Calculated properties

r2SCAN+rVV10 shifted to the HSE06 gap gives C₉H₉Br₃N₂O₃ [P1̄] a long-wavelength limit of the optical refractive index n∞ of 1.77, a high-frequency dielectric constant of 3.12, an index of refraction at 589 nm of 1.81, a birefringence Δn at long wavelengths of 0.349, a Δn(589 nm) of 0.400 and an Abbe number of 24.

r2SCAN+rVV10 shifted to the HSE06 gap predicts that potassium uranium plutonium sulfide (K₂UPu₂S₆) [C2/m] has a long-wavelength limit of the optical refractive index n∞ of 2.19, a high-frequency dielectric constant of 4.78, an index of refraction at 589 nm of 2.34, a birefringence Δn at long wavelengths of 0.357, a Δn(589 nm) of 0.518 and a direct absorption onset at α = 1 μm⁻¹ of 2.60 eV.

r2SCAN+U shifted to the HSE06 gap predicts that LiNiCoF6 [P42nm] has a long-wavelength limit of the optical refractive index n∞ of 1.64, a high-frequency dielectric constant of 2.68, an index of refraction at 589 nm of 1.69, a birefringence Δn at long wavelengths of 0.005, a Δn(589 nm) of 0.011 and an Abbe number of 13.

r2SCAN+U shifted to the HSE06 gap gives strontium chromium fluoride (SrCrF₅) [C2/c] a long-wavelength limit of the optical refractive index n∞ of 1.45, a high-frequency dielectric constant of 2.12, an index of refraction at 589 nm of 1.46, a birefringence Δn at long wavelengths of 0.034, a Δn(589 nm) of 0.036 and an Abbe number of 74.